DFT results

* NaRa3RuO6 (R-3c): r2SCAN electron density of states mass 20 m_e, effective density of conduction states at 300 K 2.3e+21 per cm³, distance to the next conduction band of its spin 0.00 eV, hole mass 13 m_e, hole density of states mass 15 m_e, effective density of valence states at 300 K 1.5e+21 per cm³
* monoclinic Cs$_{2}$SnSe$_{3}$ (C2/m): r2SCAN with spin–orbit coupling valence spin splitting 0.00 meV, valence spin splitting coefficient α 0.00 eV Å, conduction spin splitting 0.00 meV, conduction spin splitting coefficient α 0.00 eV Å
* hexagonal Ir$_{12}$In$_{2}$Si$_{7}$ (P-6): r2SCAN nearest neighbours (Ir–Si) 2.28 Å, nearest neighbours (Ir–In) 2.97 Å
* cubic PuAs (Pm-3m): r2SCAN wavelength (dip in reflectance) 440 nm, reflectance (dip in reflectance) 32 %
* tetragonal La$_{2}$Pd$_{3}$ZnAs$_{4}$ (P-4m2): r2SCAN states at the Fermi level per eV per atom of its element (La 5d) 0.33, states at the Fermi level per eV per atom of its element (La 4f) 0.14, states at the Fermi level per eV per atom of its element (Pd 4d) 0.33, states at the Fermi level per eV per atom of its element (Zn 3d) 0.011, states at the Fermi level per eV per atom of its element (As 4s) 0.053, states at the Fermi level per eV per atom of its element (As 4p) 0.39
* monoclinic CaN (C2/m): r2SCAN shear modulus 37.2 GPa, Young's modulus 91.4 GPa, Poisson ratio 0.23, density 2.56 g/cm³, hydrostatic bulk modulus 52.7 GPa, universal anisotropy index 0.80
* monoclinic Ca$_{16}$Mg$_{12}$Pd (Cm): r2SCAN volume 32.2 Å³/atom
* tetragonal BaSrCu$_{2}$O$_{4}$ (P4/mmm): r2SCAN+U energy above hull 37 meV/atom, density 6.11 g/cm³